Crystal  Space group  Case  Method  Remark  Result  experiment
TiTa2Nb2N5  C2/m, no. 12  -  SevenNet-l3i5 (machine-learned potential)  without LO-TO splitting  highest-frequency Γ mode without LO–TO splitting 529 1/cm  -
In3P2As  Cm, no. 8  -  GGA-PBEsol  doubtful: the gap is so narrow that the bands may be inverted  orientationally averaged effective hole mass (harmonic average) 0.077 mₑ  -
RbMg2AsSe  I-4m2, no. 119  (001) in-plane biaxial strain of -1%  GGA-PBEsol  -  a-axis lattice constant 4.621 Å; c-axis lattice parameter 14.66 Å; mass density 3.055 g/cm³; average distance from each atom to its closest neighbor 2.662 Å; minimum first-shell distance around Rb 3.267 Å; maximum first-shell Rb–neighbour separation r_max 3.267 Å  -
TaWSe4  -  2D slab, uniaxial ΔL/L0 = +2% along the in-plane direction orthogonal to a shortest lattice vector  GGA-PBE  -  lateral strain ε_lat (in-plane) -0.438 %  -
Na2CuNbO4  P-6m2, no. 187  -  LAK  -  near-Fermi-level density of states (DOS, window half-width ≈ 0.2 eV) 0.203 states/eV per atom  -
MnCoTe2  Pmma, no. 51  -3% (001) biaxial strain, out-of-plane dimension fixed  SevenNet-l3i5 (machine-learned potential)  -  ΔE vs. the undeformed cell 36.54 meV/atom; ⟨σ∥⟩ (tension positive) -12.57 GPa  -
ordered Si0.5Ge0.5  Pmma, no. 51  -  GGA-PBEsol  -  GH 55.31 GPa; E_VRH 135.4 GPa  -
PbCdH4  P4/mmm, no. 123  -  GGA-PBE  -  heat of formation 0.48 eV per atom  -
ScGe2TaO6  Pmm2, no. 25  -  r2SCAN+rVV10  -  calculated smallest direct gap 2.486 eV  -
RbHgH3  Pm-3m, no. 221  -  GGA-PBEsol  -  near-Fermi-level density of states (DOS, window half-width ≈ 0.2 eV) 0.125 states/eV per atom  -
CoIrSi4  P4/mmm, no. 123  -  GGA-PBE  -  near-Fermi-level density of states (DOS, window half-width ≈ 0.2 eV) 0.352 states/eV per atom  -
C14 TiCr2  P63/mmc  -  GGA-PBEsol  -  heat of formation -0.10 eV per atom  -
15R-ZnS  R3m  -  GGA-PBEsol  -  calculated band gap 2.11 eV  ZnS (β (cubic)): band gap 3.6 eV (direct)
ZnSnCTe  I2_12_12_1, no. 24  -  GGA-PBE  -  calculated band gap 0.00 eV  -
Mg2GeZn2O5  R3m  -  MACE-MPA-0 (machine-learned potential)  without LO-TO splitting  highest-frequency Γ mode without LO–TO splitting 581 1/cm  -
VSSe  -  sheet  WC  doubtful: it includes the strain energy of another functional's geometry  heat of formation -0.85 eV per atom  -